Simulation summary

formula  case  theory  remark  lowest segregation energy, referenced to a substitutional site in bulk Au (negative values favour segregation) [eV]
aluminum at the [1-10] tilt Σ11 (113) symmetric coincidence-site-lattice grain boundary in FCC Au  1 solute atom per 0.71 nm²  r2SCAN  this method missed its lab check  -0.12